1. rock-salt PbSe (110), 19.2 Å thick film: r²SCAN (remark: doubtful: it includes the strain energy of another functional's geometry) specific surface energy 0.42 J m⁻²
2. VTaH (010) (space group Fdd2, No. 43), 4.5 Å thick film: GGA-PBE specific surface energy 1.77 J m⁻²
3. baddeleyite-type HfO2 (010), 10.3 Å thick film: GGA-PBEsol specific surface energy 2.75 J m⁻²
4. SrBaSi4 (110) (space group C2221, No. 20), 13.3 Å thick film: r²SCAN specific surface energy 0.89 J m⁻²
5. TiSiO4 (100) (space group Pmn21, No. 31), 4.2 Å thick film: GGA-PBE specific surface energy 1.71 J m⁻²
6. AlNbTiC (11-20) (space group P-3m1, No. 164), 6.1 Å thick film: GGA-PBE (remark: doubtful: it includes the strain energy of another functional's geometry) specific surface energy 2.53 J m⁻²
7. Al2O3 (space group Pbcn), (100) surface, 3.5 Å film: rigid-ion Morse (force field) specific surface energy 2.68 J m⁻²; vs expt.: Al2O3 (phase not stated): mean surface energy 0.9 J/m²
8. bcc In (001), 7.4 Å thick film: PET-MAD-S 1.6 (machine-learned potential) specific surface energy 0.43 J m⁻²; vs expt.: In (I4/mmm): mean surface energy 0.674 J/m² (high temperature, near melting point)
9. fluorite-type CoSi2 (space group Fm-3m), (111) surface, 18.4 Å film: GGA-PBEsol specific surface energy 1.74 J m⁻²
10. KYS2 (space group R-3m), (11-20) surface, 6.1 Å film: GGA-PBE specific surface energy 0.74 J m⁻²
11. Fe2GeS2Se (010) (space group Pc, No. 7), 5.6 Å thick film: GGA-PBEsol (remark: doubtful) specific surface energy 1.42 J m⁻²
12. chalcopyrite GaCuS2 (110) (space group I-42d, No. 122), 5.6 Å thick film: PET-OMat-S (machine-learned potential) specific surface energy 0.41 J m⁻²
13. CoFeB2 (100) (space group Pmn21, No. 31), 6.0 Å thick film: GGA-PBEsol specific surface energy 3.44 J m⁻²
14. zinc-blende GaAs (110) (space group F-43m, No. 216), 4.1 Å thick film: PET-MAD-S 1.6 (machine-learned potential) specific surface energy 0.55 J m⁻²; vs expt.: surface energy 0.86 J/m² (zinc-blende, (110) face)
15. rutile GeO2 (110), 9.4 Å thick film: PBEsol+D3(BJ) (remark: doubtful: it includes the strain energy of another functional's geometry) specific surface energy 1.47 J m⁻²
16. CuAl7 (space group R-3m), (11-20) surface, 5.7 Å film: GGA-PBE specific surface energy 0.96 J m⁻²
17. Ga3As2Sb (space group P3m1), (11-20) surface, 6.2 Å film: GGA-PBEsol specific surface energy 0.63 J m⁻²
18. Al5PAs4 (010) (space group Cm, No. 8), 4.0 Å thick film: GGA-PBEsol specific surface energy 0.69 J m⁻²
19. anti-NiAs-type NbN (10-10), 7.7 Å thick film: GGA-PBEsol specific surface energy 2.52 J m⁻²
20. PtPdSi2 (100) (space group Pmn21, No. 31), 3.6 Å thick film: revPBE (remark: doubtful: it includes the strain energy of another functional's geometry) specific surface energy 1.08 J m⁻²
21. Al4Ni (001) (space group I4/m, No. 87), 9.7 Å thick film: revPBE (remark: doubtful: it includes the strain energy of another functional's geometry) specific surface energy 0.81 J m⁻²
22. wurtzite CdO (11-20) (space group P63mc, No. 186), 3.6 Å thick film: GGA-PBEsol specific surface energy 0.63 J m⁻²; vs expt.: CdO (Fm-3m): mean surface energy 0.5 J/m² (rough surface enthalpy from heat of dissolution of powder, heat of solution calorimetry)
23. CsO3Cl (100) (space group Pmn21, No. 31), 16.4 Å thick film: MACE-MPA-0 (machine-learned potential) specific surface energy 0.22 J m⁻²
24. ZnCdSSe (010) (space group Pmc21, No. 26), 14.1 Å thick film: GGA-PBEsol specific surface energy 0.39 J m⁻²